DFT results

Within GGA-PBEsol, the band of the O-H stretch of hydrogen-bonded OH bonded to Si (one mode per cell) at the reacting site after the step Ta-O-H* + HfCl4 → Ta-O-HfCl3* + HCl (earlier: TaCl5 binds at O-H and loses Cl as HCl, then H2O replaces the grafted group's Cl with OH, releasing HCl (four times)) on hydroxylated (101) face of α-cristobalite SiO2 with 4.9 OH nm⁻² present as single silanols (cell area 1.6 nm²) (remark: not checked against measurements; the product may have lower forms; rough, from few k-points) is found to have an absolute IR intensity A per cell (E ∥ surface, both directions summed) of 950 km/mol.